r²SCAN+rVV10 predicts that a shorted thin-film capacitor of wurtzite-structured Al0.67Sc0.33N(0001) with Ti-terminated TiN(111) as top and bottom electrodes (8 cation planes thick, ordered alloy with zigzag chains of the rarer cation, rock-salt TiN strained to fit the film, abrupt single-domain model, with 1/3 H added for each outermost cation at its top interface, polarized away from the top interface, at the interface that the polarization points away from) (remark: not checked against measurements; the electrode is strained by up to 5.6%) has an interfacial Al–Ti contact density (Al in the film, Ti in the electrode) of 14.5 per nm², a minimum distance between Al in the film and Ti in the electrode of 2.67 Å, a mean separation of film Al and electrode Ti atoms in contact across the interface of 2.91 Å, an interfacial Sc–Ti contact density (Sc in the film, Ti in the electrode) of 14.5 per nm², a minimum distance between Sc in the film and Ti in the electrode of 2.75 Å and a mean separation of film Sc and electrode Ti atoms in contact across the interface of 3.24 Å.
optB88-vdW//rev-vdW-DF2 predicts that CH3 adsorbed on Si-terminated IrSi(011) (axes b < a < c) precovered with 8.9 CH3 per nm² (surface cell area 1.57 nm²) (remark: the same calculation in rev-vdW-DF2 missed its lab check on clean surfaces; the layer has a lower arrangement that the search missed) has an adsorption energy ΔE_ads (exothermic negative) of -1.39 eV and a ΔE_ads relative to the clean surface (positive = weaker adsorption) of 1.27 eV.
r²SCAN on HSE06 geometries predicts that a magnesium–silicon defect pair (Mg_Si–Si_N) in β-Si3N4 (charge 0, spin 1/2, on the N site with 3 Si at a mean 1.73 Å, about Cs symmetry, nucleus: N with 3 Si at 1.72 to 1.76 Å, 1.76 Å from the atom with the most spin, mean of 2 alike) (remark: in a test radical the isotropic part was over 25% off the all-electron value) has a ¹⁴N Fermi contact hyperfine constant of 19.3 MHz and a ¹⁴N dipolar HFCC A_dip (A∥ = A_iso + 2A_dip) of 2.42 MHz.
HSE06 on r²SCAN geometries predicts that an O atom (bonded to 3 Ga and 1 Zn; 3.61 Å from the defect) at interstitial H (charge -1; as H on metal; nearest metals Ga at 1.6 Å, Ga at 1.7 Å, Ga at 2.8 Å, Ga at 3.0 Å and Ga at 3.1 Å) in a-GaZnO (Ga:Zn = 5:1) (remark: such values missed their lab check; a learned potential made the glass; usually not the lowest form at this charge) has a ¹⁷O quadrupolar coupling constant C_Q of 2.37 MHz.